First-principles data

Co(0001) with 1 ML of H in fcc sites; RPBE ΔSCF on r2SCAN+rVV10 geometries (remark: its calibration, in a metal, may not carry over); Co 2p3/2 core-electron binding energy (CEBE) in the bulk interior, with respect to EF and calibrated to a single experimental line 778.29 eV
clean CoSi2(111) with the surface stacking sequence Si/Co/Si, Co atom (bonded to 3 C and N, and to Si of the surface) of intact adsorbed Co(CO)3(NO), 0.91 nm⁻² coverage; r2SCAN ΔSCF on r2SCAN+rVV10 geometries (remark: its lab check passed, but had no case like this; its calibration, in a metal, may not carry over; at best metastable, as a reacted form is lower; less sure for a transition metal in a compound); binding energy of the Co 2p3/2 photoemission line (zero at the Fermi level, calibrated using one measured line) 779.84 eV